First-principles data

Pd4S3O (I-42m) / DFT-PBEsol / D(E) averaged from about 0.4 eV below to about 0.4 eV above EF 0.292 states/eV per atom / G_Hill 21.59 GPa / E_VRH 61.20 GPa / maximum phonon frequency at Γ (simulation cell) 449.3 cm^-1 / mixing enthalpy with respect to P42/mmc PdO and P42/mmc PdS 30.57 meV per atom / VRH Poisson's ratio 0.418
Cu5 Sr1 (F-43m) / hybrid DFT (HSE06) / D(E) averaged from about 0.4 eV below to about 0.4 eV above EF 0.418 states/eV per atom / maximum phonon frequency at Γ (simulation cell) 229.8 cm^-1
Nb1 Pt3 (P6_3/mmc) / DFT (LDA) / D(E) averaged from about 0.4 eV below to about 0.4 eV above EF 0.615 states/eV per atom
Nb4CoIr3 (I4/mmm) / DFT (r2SCAN) / D(E) averaged from about 0.4 eV below to about 0.4 eV above EF 0.869 states/eV per atom / maximum phonon frequency at Γ (simulation cell) 254.7 cm^-1 / mixing enthalpy with respect to P4/mmm NbIr and P4/mmm NbCo 11.81 meV per atom
FeS (iron monosulfide) (P4/nmm) / PBEsol+SOC / D(E) averaged from about 0.4 eV below to about 0.4 eV above EF 0.667 states/eV per atom
La1 Rh2 Zn3 (P6/mmm) / r2SCAN+SOC / D(E) averaged from about 0.4 eV below to about 0.4 eV above EF 0.516 states/eV per atom
Hf2 Ir3 Ru1 Y2 (I4mm) / HSEsol / D(E) averaged from about 0.4 eV below to about 0.4 eV above EF 0.299 states/eV per atom / mixing enthalpy with respect to P4/mmm YHfIr2 and P4/mmm YHfRu2 -20.66 meV per atom
AuSn2Sb (C2/m) / HISS / D(E) averaged from about 0.4 eV below to about 0.4 eV above EF 0.357 states/eV per atom